Computed values

Calculations on a Zn vacancy in sphalerite (SZn) (charge state -2) with r²SCAN (remark: such values missed their lab check, which had only other elements) yield a ΔEB(S 2p) relative to the perfect crystal (initial state, mean of 4 atoms 2.2 Å from the defect centre) of -1.65 eV and a ΔEB(Zn 2p) relative to the perfect crystal (initial state, mean of 12 atoms 3.7 Å from the defect centre) of -0.92 eV.